## amorphous Zn$_{0.56}$Sn$_{0.3}$In$_{0.07}$Si$_{0.07}$O$_{1.41}$
r2SCAN results
remark: a learned potential made the glass
static dielectric constant ε$_{0}$: 13.9

## amorphous Se$_{0.415}$As$_{0.37}$Ge$_{0.115}$Sb$_{0.1}$
a learned potential results
density (d): 4.563 g/cc
number density n: 33.92 atoms/nm³
mean coordination number: 2.738